First-principles data

According to AM05, TaVFe₂P₂ in Pmn2₁ (remark: doubtful: it includes the strain energy of another functional's geometry) has a formation energy of -0.99 eV/atom.
At the PBEsol level, MnCoGe in P-62m shows a formation energy of -0.20 eV/atom.
According to LDA, CdMg₄ZnO₆ in Cm (remark: doubtful: it includes the strain energy of another functional's geometry) has a formation energy of -2.26 eV/atom.
At the PBEsol level, Cs₂PbCd₂Se₄ in C2/m shows a formation energy of -0.82 eV/atom.